Simulation summary

When double perovskite Ba2HoRuO6 is calculated with r2SCAN, the field gradient's asymmetry (O) is 0.04, the quadrupole coupling size (O) is 3.22 MHz and the highest NQR line (O) is 0.965 MHz.